Computed values

zirconium(IV) oxide in P2₁/c, baddeleyite cell with a < b < c and β = 99°, tensile strain along [100] under uniaxial-stress conditions / GGA-PBEsol (remark: not checked against measurements; the functionals may not fail in the same way; the crystal gives way abruptly) / ε_eng at peak tensile stress: 12.5 %
alpha-Al2O3 in R-3c, Ga on Al's site next to interstitial O, in its lowest form at each charge / HSE (remark: not checked against measurements) / variation in defect formation energy with Fermi level at the top of the valence band, charge state -2, isotropic volume change of -1.5%: 337 meV / variation in defect formation energy with Fermi level at the top of the valence band, charge state -2, isotropic volume change of +1.5%: -335 meV / ΔE_form (-2% biaxial strain, (001) plane, q = -2, EF at VBM): 733 meV / ΔE_form (+2% biaxial strain, (001) plane, q = -2, EF at VBM): -1159 meV / ΔE_form (-1% strain, uniaxial stress ∥ [100], q = -2, EF at VBM, most stable orientation): 108 meV / ΔE_form (+1% strain, uniaxial stress ∥ [100], q = -2, EF at VBM, most stable orientation): -222 meV
AlN(0001), with three F for every four top Al atoms, surface Al atom (bonded to 3 N, and to C of the adsorbate; 1.8 Å below the adsorbate-free surface's top heavy atom) beside intact adsorbed CO, coverage 1.00 per nm² / HSE06 ΔSCF on r2SCAN+rVV10 geometries (remark: its lab check passed, but had no case like this; the slab has an unscreened polarization field; the slab's own field lowers the top's lines by roughly 0.55 eV against the substrate's; a bond of the surface opens) / Al 2p3/2 CLS relative to the substrate component: 0.49 eV
amorphous oxide with a metal composition of In:Ga:Zn = 5:1:6, O atom (bonded to 1 In and 3 Zn; to 2 In and 2 Zn without the defect; 2.39 Å from the defect) at an O vacancy (charge +2; the missing O was bonded to 4 Zn; nearest metals Zn at 2.0 Å, Zn at 2.1 Å, Zn at 2.1 Å, Zn at 2.3 Å and Ga at 3.3 Å) / HSE06 on r2SCAN geometries (remark: such values missed their lab check; a learned potential made the glass) / ¹⁷O QCC (C_Q): -1.85 MHz
adsorbed SiCl₃OH on tetragonal WSi₂(112) (Si termination, 12.9 O/nm² preadsorbed), periodic surface cell of 1.24 square nanometres / rev-vdW-DF2 (remark: this method missed its lab check on clean surfaces; the surface itself rearranges; it may split as it lands; may include a further rebuilding of the surface; it binds differently on the clean surface) / ΔΔE_ads vs. clean surface (positive = weaker binding): -0.56 eV
OH⁻-mediated Ge–O bond scission in the GeO₂ model cluster Ge(OGeH₃)₂(OH)-OGeH₃ in water, associative attack at 1 molar etchant, with 3 more water molecules included explicitly / PBE0-D3(BJ)/SMD//B3LYP-D4 (remark: this method missed its lab check) / ΔG(separated reactants → reactant complex) at 25 °C: -4.6 kJ mol⁻¹ / free energy of TS1 with respect to the isolated reactants at 25 °C (Ge–O formation with 2 H transfers): 41.0 kJ mol⁻¹ / ΔGIM relative to the sum of the isolated reactants (adduct intermediate, T = 25 °C): 3.4 kJ mol⁻¹ / free energy of the second transition state (Ge–O bond breaking) relative to the isolated reactants at 25 °C: 32.9 kJ mol⁻¹ / ΔGPC relative to isolated reactants (T = 25 °C): 2.3 kJ mol⁻¹
AlSb (F-43m) with S on 6.25% of the Sb sites (1.1×10²¹ cm⁻³), periodic array of neutral dopants, at the undoped r2SCAN+rVV10 lattice, no spin-orbit coupling / LAK on r2SCAN geometries (remark: not checked against measurements; its carriers are neither clearly free nor bound) / shift of the valence band maximum on doping, referenced to the host atomic cores: -0.102 eV / fraction of spectral weight preserved at the valence band edge: 90 % / S contribution to the valence band maximum: 1.1 % / Ev(minority spin) − Ev(majority spin): 0.004 eV
hexagonal boron nitride, defect pair of a boron-on-nitrogen antisite and a carbon atom occupying a nitrogen lattice site, at the measured lattice, charge -1, atom: N with 3 B at 1.40 to 1.45 Å, 2.6 Å from the defect / r2SCAN ΔSCF (remark: such values missed their lab check) / ΔBE(N 1s) vs. defect-free bulk: -1.64 eV / initial-state term of ΔEB(N 1s) (defective minus perfect crystal): -1.57 eV / core-hole screening component of the nitrogen 1s XPS chemical shift vs. the defect-free crystal: -0.07 eV
α-AlF₃(011̄2) with one extra AlF₃ formula unit, reaction Al* + F* + Hdmae(g) → Al(dmae)* + HF(g) (dmae = 2-dimethylaminoethoxide) at the added Al atom (originally bonded to 5 F), in-plane supercell area: 1.92 nm2 / r2SCAN+rVV10 (remark: not checked against measurements) / reaction energy of ligand uptake: -1.08 eV
W substituting for Cu at the Σ5 (310)[001] symmetric tilt grain boundary in θ-CuAl2, solute coverage 1.1 atoms/nm² / RPBE (remark: not checked against measurements; may include another fault beside the boundary) / minimum E_seg with respect to an equivalent bulk CuAl₂ site (negative if bound): -0.19 eV
2H-tungsten(IV) selenide, defect pair of a tantalum atom occupying a tungsten lattice site and a selenium-site vacancy, 2H polytype, at the measured lattice, charge -1, atom: Ta with 5 Se at 2.54 to 2.57 Å and 2 W at 3.09 Å, part of the defect / PBEsol ΔSCF on r2SCAN geometries (remark: such values missed their lab check, which had only other elements; the frozen core may make Ta's shifts 10 to 20% too large) / ΔEB(Ta 4f) relative to Ta_W (q = -1): 0.09 eV
Ge–Ge scission by HF in aqueous media (germanium modeled as the GeH₂(GeH₃)–GeH₃ cluster), adduct-free direct pathway, 1 M etchant, 4 added explicit waters / ωB97M-V/SMD//B3LYP-D4 (remark: this method missed its lab check; a structure keeps a stray imaginary mode) / G(TS) − G(separated reactants) at 25 °C for forming Ge-F, breaking Ge-Ge and transferring 4 H: 152.4 kJ mol⁻¹